We ran r2SCAN+rVV10 on wurtzite Al0.75Sc0.25N alloyed with Hf at 4.17% of the metal sites and C at 4.17% of the non-metal sites (stress-free, one quasi-random Al34Sc12Hf2C2N46 cell, single domain) (remark: this method missed its lab check) and found that its d33 is 19.0 pm/V, its d31 is -6.8 pm/V, its d15 is -2.2 pm/V and its d33,f (clamped film, along c) is 11.16 pm/V.

When wurtzite BeO with 16.7% Zn on the cation sublattice (stress-free, one quasi-random Be40Zn8O48 cell, single domain) is calculated with r2SCAN meta-GGA (remark: not checked against measurements), the d33 is 1.5 pm/V, the d31 is -0.8 pm/V, the d15 is -1.0 pm/V and the d33,f (clamped film, along c) is 1.06 pm/V.

We ran r2SCAN+rVV10 on wurtzite ZnO with 16.7% Mg on the cation sublattice (stress-free, one quasi-random Zn40Mg8O48 cell, single domain) (remark: this method missed its lab check) and found that its d33 is 13.6 pm/V, its d31 is -6.6 pm/V, its d15 is -12.9 pm/V and its d33,f (clamped film, along c) is 6.54 pm/V.

When wurtzite Al0.75Sc0.25N co-doped with Ca (4.17% of cation sites) and Si (4.17% of cation sites) (stress-free, one quasi-random Al32Sc12Si2Ca2N48 cell, single domain) is calculated with HSE06 hybrid DFT (remark: the same calculation in r2SCAN+rVV10 missed its lab check), the d33 is 14.7 pm/V, the d31 is -5.5 pm/V, the d15 is -3.0 pm/V and the d33,f (clamped film, along c) is 8.97 pm/V.

When wurtzite GaN co-doped with Mg (8.33% of cation sites) and Zr (8.33% of cation sites) (stress-free, one quasi-random Ga40Mg4Zr4N48 cell, single domain) is calculated with r2SCAN meta-GGA (remark: the same calculation in r2SCAN+rVV10 missed its lab check), the d33 is 5.1 pm/V, the d31 is -2.2 pm/V, the d15 is -3.3 pm/V and the d33,f (clamped film, along c) is 3.70 pm/V.

We ran HSE06 hybrid DFT on Sr-substituted polar orthorhombic HfO2 with Sr on 6.25% of cation sites and 3.12% of the O sites vacant to compensate it (stress-free, one quasi-random Hf30Sr2O62 cell, single domain, axis 1 the long one and 3 along the polarization as counted from fluorite) (remark: not checked against measurements) and found that its d33 is -1.6 pm/V, its d31 is -3.2 pm/V, its d32 is -2.8 pm/V, its d15 is -5.8 pm/V, its d24 is 4.0 pm/V and its d33,f (clamped film, along c) is -3.34 pm/V.

We ran DFT-LDA on wurtzite Al0.75Sc0.25N with 2.08% Y on the cation sublattice (stress-free, one quasi-random Al35Sc12YN48 cell, single domain) (remark: the same calculation in r2SCAN+rVV10 missed its lab check) and found that its d33 is 19.6 pm/V, its d31 is -7.3 pm/V, its d15 is -3.2 pm/V and its d33,f (clamped film, along c) is 10.87 pm/V.

When polar orthorhombic (Pca21) HfO2 with Al on 12.5% of the cation sites and Ta on 12.5% of the cation sites (stress-free, one quasi-random Hf24Al4Ta4O64 cell, single domain, axis 1 the long one and 3 along the polarization as counted from fluorite) is calculated with DFT-LDA (remark: not checked against measurements; uncertain, as one strain is very soft), the d33 is -2.0 pm/V, the d31 is -6.1 pm/V, the d32 is -1.3 pm/V, the d15 is -4.2 pm/V and the d24 is 11.5 pm/V.

We ran GGA-PBEsol on wurtzite Ga0.75Sc0.25N with 50% Al on the cation sublattice (stress-free, one quasi-random Al24Sc12Ga12N48 cell, single domain) (remark: the same calculation in r2SCAN+rVV10 missed its lab check) and found that its d33 is 14.1 pm/V, its d31 is -5.4 pm/V, its d15 is -3.2 pm/V and its d33,f (clamped film, along c) is 8.60 pm/V.

We ran GGA-PBEsol on arsenic-substituted GaN in the wurtzite structure at an anion-site concentration of 8.33% (stress-free, Ga48N44As4 cell, single domain) (remark: the same calculation in r2SCAN+rVV10 missed its lab check) and found that its d33 is 2.8 pm/V, its d31 is -1.3 pm/V, its d15 is -2.8 pm/V and its d33,f (clamped film, along c) is 2.15 pm/V.

We ran HSE06 hybrid DFT on polar orthorhombic (Pca21) Hf0.5Zr0.5O2 with Fe on 12.5% of the cation sites and compensating vacancies on 3.12% of the O sites (stress-free, one quasi-random Hf14Zr14Fe4O62 cell, single domain, axis 1 the long one and 3 along the polarization as counted from fluorite) (remark: not checked against measurements) and found that its d33 is -2.2 pm/V, its d31 is -5.3 pm/V, its d32 is -2.1 pm/V, its d15 is -4.5 pm/V, its d24 is 4.6 pm/V and its d33,f (clamped film, along c) is -3.92 pm/V.

When La- and H-doped o-ZrO2 (Pca2₁), La on 6.25% of cation sites and H on 3.12% of anion sites (stress-free, one quasi-random Zr30La2O62H2 cell, single domain, axis 1 the long one and 3 along the polarization as counted from fluorite) is calculated with GGA-PBEsol (remark: not checked against measurements), the d33 is -2.8 pm/V, the d31 is -2.6 pm/V, the d32 is -2.8 pm/V, the d15 is -3.4 pm/V, the d24 is 8.6 pm/V and the d33,f (clamped film, along c) is -4.62 pm/V.

When Mg-substituted polar orthorhombic HfO2 with Mg on 9.38% of cation sites and 4.69% of the O sites vacant to compensate it (stress-free, one quasi-random Hf29Mg3O61 cell, single domain, axis 1 the long one and 3 along the polarization as counted from fluorite) is calculated with r2SCAN+rVV10 (remark: not checked against measurements; uncertain, as one strain is very soft; functionals disagree widely), the d33 is -2.0 pm/V.

We ran r2SCAN meta-GGA on wurtzite AlN with Be on 25% of the cation sites and Ti on 25% of the cation sites (stress-free, one quasi-random Al24Be12Ti12N48 cell, single domain) (remark: the same calculation in r2SCAN+rVV10 missed its lab check; linear only in small strains) and found that its d33 is 18.2 pm/V, its d31 is -5.2 pm/V, its d15 is 0.4 pm/V and its d33,f (clamped film, along c) is 11.91 pm/V.

When polar orthorhombic (Pca21) ZrO2 with uncompensated vacancies on 4.69% of the O sites (stress-free, Zr32O61 cell, single domain, axis 1 the long one and 3 along the polarization as counted from fluorite) is calculated with HSE06 hybrid DFT (remark: not checked against measurements), the d33 is -3.8 pm/V, the d31 is -2.8 pm/V, the d32 is -2.3 pm/V, the d15 is -3.2 pm/V, the d24 is 7.1 pm/V and the d33,f (clamped film, along c) is -5.42 pm/V.

When wurtzite BeO with 8.33% Zn on the cation sublattice (stress-free, one quasi-random Be44Zn4O48 cell, single domain) is calculated with HSE06 hybrid DFT (remark: not checked against measurements), the d33 is 1.1 pm/V, the d31 is -0.6 pm/V, the d15 is -0.5 pm/V and the d33,f (clamped film, along c) is 0.81 pm/V.

We ran HSE06 hybrid DFT on wurtzite Al0.83Sc0.17N with 50% Ga on the cation sublattice (stress-free, one quasi-random Ga24Al16Sc8N48 cell, single domain) (remark: the same calculation in r2SCAN+rVV10 missed its lab check) and found that its d33 is 6.7 pm/V, its d31 is -2.8 pm/V, its d15 is -3.1 pm/V and its d33,f (clamped film, along c) is 4.54 pm/V.

We ran DFT-LDA on wurtzite Zn0.67Mg0.33O with uncompensated vacancies on 2.08% of the O sites (stress-free, one quasi-random Zn32Mg16O47 cell, single domain) (remark: the same calculation in r2SCAN+rVV10 missed its lab check) and found that its d33 is 14.4 pm/V, its d31 is -6.7 pm/V, its d15 is -10.9 pm/V and its d33,f (clamped film, along c) is 7.08 pm/V.

When wurtzite Al0.67Sc0.33N with Be on 8.33% of the cation sites and O on 8.33% of the anion sites (stress-free, one quasi-random Al28Sc16Be4N44O4 cell, single domain) is calculated with HSE06 hybrid DFT (remark: the same calculation in r2SCAN+rVV10 missed its lab check; uncertain, as one strain is very soft; functionals disagree widely), the d33 is 21.9 pm/V.

When Hf0.5Zr0.5O2 (polar orthorhombic, Pca2_1) with Y on 6.25% of cation sites and O-site vacancies of which 1.56% of O sites are compensating and 1.56% uncompensated (stress-free, one quasi-random Hf15Zr15Y2O62 cell, single domain, axis 1 the long one and 3 along the polarization as counted from fluorite) is calculated with GGA-PBEsol (remark: not checked against measurements), the d33 is -2.9 pm/V, the d31 is -1.4 pm/V, the d32 is -2.6 pm/V, the d15 is -2.7 pm/V, the d24 is 7.8 pm/V and the d33,f (clamped film, along c) is -4.24 pm/V.

When polar orthorhombic (Pca21) ZrO2 with S on 6.25% of the anion sites (stress-free, Zr32O60S4 cell, single domain, axis 1 the long one and 3 along the polarization as counted from fluorite) is calculated with DFT-LDA (remark: not checked against measurements), the d33 is -5.3 pm/V, the d31 is 4.2 pm/V, the d32 is -8.3 pm/V, the d15 is -3.0 pm/V, the d24 is 12.2 pm/V and the d33,f (clamped film, along c) is -6.95 pm/V.

When wurtzite GaN co-doped with Zn (16.7% of cation sites) and Si (16.7% of cation sites) (stress-free, one quasi-random Ga32Zn8Si8N48 cell, single domain) is calculated with r2SCAN meta-GGA (remark: the same calculation in r2SCAN+rVV10 missed its lab check), the d33 is 2.4 pm/V, the d31 is -1.3 pm/V, the d15 is -2.8 pm/V and the d33,f (clamped film, along c) is 1.72 pm/V.

We ran DFT-LDA on wurtzite BeO with Mg on 25% of the cation sites (stress-free, one quasi-random Be36Mg12O48 cell, single domain) (remark: not checked against measurements) and found that its d33 is 6.9 pm/V, its d31 is -3.1 pm/V, its d15 is -2.6 pm/V and its d33,f (clamped film, along c) is 4.51 pm/V.

When wurtzite ZnO co-doped with Li (8.33% of cation sites) and Sc (8.33% of cation sites) (stress-free, one quasi-random Zn40Li4Sc4O48 cell, single domain) is calculated with GGA-PBEsol (remark: the same calculation in r2SCAN+rVV10 missed its lab check), the d33 is 16.8 pm/V, the d31 is -7.6 pm/V, the d15 is -12.3 pm/V and the d33,f (clamped film, along c) is 7.74 pm/V.